Calculations on rhombohedral Mg2SnGeO6 in R3 with SCAN yield an electron effective mass of 0.33 m_0.

Calculations on trigonal Pt3TeSe5 in P31m with rev-vdW-DF2 yield an enthalpy of formation of -0.37 eV atom⁻¹.